Simulation summary

Calculations on tetragonal ordered Cd0.2Hg0.8Se [I-4] with PET-OMAD-S (machine-learned potential) yield a C44 of 21.62 GPa, a ν (Hill average) of 0.372, a polycrystalline P-wave velocity of 3.007 km s⁻¹, a polycrystalline transverse sound velocity of 1.357 km s⁻¹ and a Θ_D (elastic) of 148.9 K.
Calculations on tetragonal NaAgCdPbO4 [I-4] with AM05 yield a DOS within ~0.4 eV of E_F of 0.524 states/eV per atom.
Calculations on rhombohedral Si4GePt3 [R3] with MACE-MPA-0 (machine-learned potential) yield a heat of formation of -0.22 eV atom⁻¹.
With PBEsol, we obtain for monoclinic Ta2NbC2 [C2/c] a bulk modulus B_0 of 258 GPa.